r²SCAN run on rhombohedral SrMgAu4Zn2 (R-3m) finished: N_4d(EF) of Sr in states/(eV·Sr atom) = 0.54, N_5d(EF) of Au in states/(eV·Au atom) = 0.057, N_3d(EF) of Zn in states/(eV·Zn atom) = 0.005